ordered Ga0.5Al0.5Bi (space group I-42d, No. 122), (110)-oriented surface, 9.0 Å film | HSE | calculated electronic band gap: 0.88 eV